crystal  space group  system  functional  remark  surface energy σ [J m⁻²]
Ca4Sn2N(001) surface  I4_1/amd  film thickness 21.5 Å  PBEsol  -  0.60
Ti3Ag  P4/nmm  (100) surface, 5.7 Å film  PET-OMAD-S (machine-learned potential)  doubtful: the cells may differ in a second way, such as a distortion that only some of them made, so their differences needn't come from the stated change  1.87
Hf2In5(100) surface  P4/mbm  film thickness 5.1 Å  HSE06  doubtful: it includes the strain energy of another functional's geometry  1.03
Au3InSbBi(010) surface  P2_1/m  film thickness 4.1 Å  HSE06  doubtful: it includes the strain energy of another functional's geometry  0.35
GaAlAsSb  Pmc21  (010) surface, 14.4 Å film  PET-OMAD-S (machine-learned potential)  -  0.47
Ga6P5As(10-10) surface  P31m  film thickness 5.8 Å  r²SCAN  -  0.85
YB2C(010) surface  Pbam  film thickness 3.4 Å  PBEsol  -  2.70
PtPd5(11-20) surface  P-6m2  film thickness 8.2 Å  r2SCAN+SOC  doubtful: it includes the strain energy of another functional's geometry  1.83
Ag2Cu3(100) surface  P4/mmm  film thickness 9.7 Å  HSE06  doubtful: it includes the strain energy of another functional's geometry  1.09
Pd5Ag7(100) surface  C2/m  film thickness 19.3 Å  PBEsol  -  1.41
V2MnRu3  P4/mmm  (101) surface, 11.3 Å film  PET-OMat-S (machine-learned potential)  not the ground state  2.56
Ta4SiSe8(001) surface  F-43m  film thickness 10.3 Å  PET-MAD-S 1.6 (machine-learned potential)  -  0.30
CoAl6Ge2(10-10) surface  P-62m  film thickness 17.2 Å  r2SCAN+rVV10  doubtful: it includes the strain energy of another functional's geometry  0.94
MgPb4S2Se3(11-20) surface  R3m  film thickness 8.3 Å  r2SCAN+rVV10  doubtful: the cells may differ in a second way, such as a distortion that only some of them made, so their differences needn't come from the stated change  0.43
Ir3Ni  P4/mmm  (110) surface, 3.8 Å film  PBEsol  -  3.18
Li5CuO4(100) surface  C2/m  film thickness 8.9 Å  SevenNet-0 (machine-learned potential)  -  1.29
Y3Ir  Pnma  (010) surface, 4.6 Å film  optPBE-vdW  doubtful: it includes the strain energy of another functional's geometry  0.98
Nb6Cr7(10-11) surface  R-3m  film thickness 8.3 Å  PBEsol  -  3.14
Ni6SbTe2(100) surface  I4mm  film thickness 7.5 Å  PBEsol  -  1.19
NaAgIn2Te4(100) surface  I-42m  film thickness 12.8 Å  r2SCAN+rVV10  -  0.62
La2Rh2Pd(100) surface  Immm  film thickness 9.1 Å  vdW-DF2  doubtful: it includes the strain energy of another functional's geometry  0.86
La2HfZrPt2(001) surface  Ibam  film thickness 4.7 Å  r²SCAN  -  1.19
VCr8(110) surface  I4/mmm  film thickness 12.0 Å  HSE06  doubtful: it includes the strain energy of another functional's geometry  3.85
Ti3Mo3Al2(10-10) surface  R32  film thickness 4.1 Å  HISS  doubtful: it includes the strain energy of another functional's geometry  2.29